Computed values

According to MACE-MPA-0 (machine-learned potential), Nb2MnIn [No. 123] (under biaxial strain of -1% in the (001) plane) has an energy relative to the unstrained cell of 2.570 meV/atom and a mean in-plane stress, positive in tension of -2.412 GPa.